| compound | system | theory | remark | vibrational frequency in the harmonic approximation [1/cm] |
|---|---|---|---|---|
| α-cristobalite SiO2(101) with 4.9 single silanols per nm² | band of the bend of OH bonded to Si (mixed with the Si-O stretch of OH bonded to Si; motion of the slab's own bonds; one mode per cell) at the reacting site before the step O-H* + Hf(NEtMe)4 → O-Hf(NEtMe)3* + HNEtMe, 1.6 nm² cell | r2SCAN+rVV10 | such values missed their lab check in r2SCAN+rVV10 | 983 |